Computed values

Au2MoSi5W2 (space group No. 59) (temperature: 800) was studied in PET-MAD, by heating in classical dynamics, where its lowest temperature at which the thermally averaged structure changes symmetry on heating in MD with a foundation-model potential equals 125 K.